{"formula": "PdSbTb", "sg": "F-43m", "xc": "DFT (PBE)", "remark": "4f levels left out", "calculated band gap [eV]": 0.2}